First-principles data

HfO2(001) (monoclinic, fluorinated, bridging F: 7.6 nm⁻²), surface F atom (bonded to 2 Hf, and to Hf of the adsorbate; 0.1 Å above the adsorbate-free surface's top heavy atom) beside intact adsorbed Hf(NMe2)4, at a coverage of 0.95/nm² by r2SCAN+rVV10 (remark: one of several forms of this termination; the surface is metastable, as it has a lower form) → shortest F-Hf bond distance 2.14 Å, distance from F to its farthest bonded Hf neighbor 2.19 Å, F–Hf bond length to the adsorbate 2.40 Å
zincblende boron nitride, H_i–C_B complex, charge +1, spin 1/2, about C3v symmetry, nucleus: N with 4 B at 1.53 to 1.57 Å, 3.69 Å from the atom with the most spin, mean of 3 alike by HSE → principal component of A(¹⁴N) with the smallest absolute value 2.83 MHz, nitrogen-14 hyperfine interaction tensor eigenvalue with the middle absolute value 2.85 MHz, ¹⁴N hyperfine A-tensor eigenvalue with the largest absolute value 4.28 MHz, part of the ¹⁴N hyperfine constant a_iso due to core-electron spin polarization -0.34 MHz
amorphous In-Ga oxide (In:Ga = 1:2), In atom (neighbours O at 2.07, 2.13, 2.13, 2.14 and 2.27 Å; nearest metal Ga at 3.04 Å), defect-free, quenched sample 7 by r²SCAN (remark: not checked against measurements; a learned potential made the glass) → initial-state indium 1s core-electron binding energy minus its mean value in the film without defects -0.09 eV
vacant N site near the interface of Si3N4 on both polar faces of GaN, 0.8 Å inside GaN from its N-polar (000-1) interface with Si3N4 (interface 2), bonded to 3 Ga and 1 Si by HSE (remark: one site in one model) → net spin moment, q = -3 0.00 μ_B, shortest distance between neighbouring atoms across the vacancy, Si-Ga, charge state -3 2.37 Å